Within r2SCAN, an antimony atom occupying a magnesium lattice site in normal spinel MgAl$_{2}$O$_{4}$ is found to have an unpaired electron number in the q = +3 state of 0.0, an unpaired electron number in the q = +2 state of 1, an unpaired electron number in the q = +1 state of 0.0, an unpaired electron number in the q = 0 state of 1, an unpaired electron number in the q = -1 state of 0.0 and an on-site magnetic moment of Sb in the +2 charge state, integrated over the PAW sphere of 0.21 μ_B.
Hf on In's site in InAl3As4 [P-43m] (an ordered alloy) was studied in r2SCAN, where its unpaired electron number in the q = +1 state equals 0.0 and its unpaired electron number in the q = 0 state equals 1.